HSE06 on r2SCAN geometries gives an O atom (of a hydroxyl; neighbours Zn at 2.12 Å (which has 5 O), In at 2.18 Å (5 O), In at 2.34 Å (6 O); H at 0.987 Å; 0.99 Å from the defect) at interstitial H (charge +1; as a hydroxyl; nearest metals In at 2.5 Å, Zn at 2.5 Å, In at 2.6 Å, In at 2.8 Å and In at 3.0 Å) in non-crystalline In–Ga–Zn oxide with [In]:[Ga]:[Zn] = 4:1:1 (remark: such values missed their lab check; a learned potential made the glass) a C_Q(¹⁷O) of -4.39 MHz and a quadrupolar asymmetry parameter ηQ of 0.62. HSE predicts that interstitial O near the interface of HfO₂/SiO₂ on Si(110) (2.3 Å into the amorphous HfO2 from interface 3, the second interface of SiO2 with HfO2, bonded to 3 Hf + 1 O at charge 0, bonded to 2 Hf at charge -2) (remark: one site in one model) has a net magnetic moment (spin only) in charge state 0 of 0.00 μ_B, an O–O bond length, the shortest bond of the O atom, in charge state 0 of 1.463 Å and an IAO partial charge on O (charge state 0) of -0.45 e. r²SCAN gives an O atom (bonded to 2 Ga and 1 Zn; 3.78 Å from the defect) at interstitial H (charge +1; as a hydroxyl; nearest metals Zn at 2.3 Å, Ga at 2.4 Å, Zn at 2.5 Å, Ga at 2.7 Å and Ga at 3.2 Å) in non-crystalline Ga-Zn oxide of metal composition Ga:Zn = 2:1 (remark: such values missed their lab check; a learned potential made the glass; includes a lasting rearrangement of the glass; the sign means little, as η is near 1) a C_Q(¹⁷O) of 4.92 MHz and a quadrupolar asymmetry parameter ηQ of 0.91. HSE06-D3(BJ)//r2SCAN+rVV10 predicts that the reaction N-H* + Ga(NMe2)3 → N-Ga(NMe2)2* + HNMe2 (first ligand exchange) on GaN(101̄0) with full NH₂ coverage of the surface Ga sites and full H coverage of the surface N sites (one per site) (in-plane supercell area 0.99 nm²) (remark: r2SCAN+rVV10 missed its lab check on barriers; the path ends above the lowest product, and the step's own rise may be far lower) has an energetic span of the reaction path, desorption included (largest rise from any state to a later one) of 1.85 eV. HSE06 ΔSCF on r2SCAN+rVV10 geometries predicts that a Ta atom (bonded to 5 F, and to O of the surface) of intact adsorbed TaF5 on dimerized Si(100) (2×1) fully covered by OH/H pairs, one per dimer, with the OH groups in line along one side of the row (0.85 nm⁻² coverage) (remark: not checked against measurements; the surface is metastable, as it has a lower form; less sure, as electrons probably drifted into a level that the hole pulls down; less sure for a transition metal in a compound) has a tantalum 4f7/2 core-electron binding energy shift (ΔCEBE) from Ta bonded to 5 F in gaseous TaF₅ of -3.62 eV. r²SCAN predicts that a Zn atom (bonded to 4 O; 3.00 Å from the defect) at interstitial H (charge +1; as a hydroxyl; nearest metals Zn at 2.4 Å, Zn at 2.4 Å, Zn at 2.5 Å, Zn at 2.5 Å and In at 3.0 Å) in non-crystalline In-Zn oxide of metal composition In:Zn = 1:3 (remark: such values missed their lab check; a learned potential made the glass; includes a lasting rearrangement of the glass; the sign means little, as η is near 1) has a ⁶⁷Zn NQCC (C_Q) of 24.9 MHz and a quadrupolar asymmetry parameter ηQ of 1. PBEsol on r2SCAN geometries gives Ta migration by the vacancy mechanism in NbAl3 [I4/mmm] (on Al's site, paired with a vacancy of Al) (remark: the same calculation in r2SCAN missed its lab check; an upper bound) an activation energy for diffusion with a frozen-in vacancy concentration of 0.84 eV. PBEsol on r2SCAN geometries predicts that Ge diffusion via vacancies in CTi [Fm3̄m] (on the C sublattice, in a pair with one C vacancy) (remark: not checked against measurements; activation energies built on it missed their lab check) has a 3D migration barrier of 2.59 eV and an energy of the highest solute–vacancy exchange transition state above the lowest-energy solute–vacancy pair of 2.21 eV.